Computed values

Formula; System; Theory; Remark; Result
Si(100)-(2×1) slab fully F-capped at the dimers, one F per dimer atom; etch step (*Si)2(*SiF)Si• + Cl2(g) → (*Si)2(*SiF)SiCl + Cl(g) (the dangling bond taking Cl from Cl2), 1.18 nm² slab cell; rev-vdW-DF2//r²SCAN+rVV10; "not checked against measurements; without the halogen atom's spin-orbit coupling"; initial-state adsorption energy E_ads (negative values indicate binding) -0.28 eV
clean Si(001)-2×1, with its top two layers of Ge; reaction BH3(g) → BH2* + H* (dissociative adsorption) at the two atoms of one dimer (bare Ge and bare Ge), 2.36 nm² cell; RPBE//r²SCAN+rVV10; not checked against measurements; "binding energy before reaction (negative if bound) -0.84 eV; E(product) − E(separated reactants) -0.80 eV"
α-cristobalite SiO2(101) with 4.9 single silanols per nm²; reaction O-H* + SiMe3(NMe2) → O-SiMe3* + HNMe2 (first ligand exchange), 1.63 nm² cell; HSE06-D3(BJ)//r²SCAN+rVV10; not checked against measurements; "binding energy before reaction (negative if bound) -1.05 eV; overall reaction energy, from separated reactants to separated products -1.07 eV; energy of the adsorbed products relative to the separated reactants, before desorption -1.89 eV; desorption energy of the gaseous product 0.82 eV"